RPBE//rev-vdW-DF2 run on cyclo[CH(SiI2)CHCHCHCH] adsorbed on Si-terminated ZrSi2(021) (axes c < a < b) (remark: the same calculation in rev-vdW-DF2 missed its lab check; some starts fell apart, so it may be short-lived) finished: formation energy relative to HI(g), SiH₄(g), CH₄(g) and H₂(g) = 5.76 eV
hybrid DFT (HSE06) run on nitrogen incorporated in place of oxygen in an amorphous In-Ga-O network (In-to-Ga ratio of 1 to 2), at an O site originally bonded to Ga at 1.85 Å, In at 2.12 Å, In at 2.19 Å, Ga at 2.21 Å, Fermi level at the conduction band minimum, against ½N2 and ½O2 (remark: a learned potential made the glass; not checked against measurements, and a related check on crystals missed; a single hole may be bound too weakly; one site in one model; a lower form of another sort isn't counted) finished: E^f (q = 0) = 5.70 eV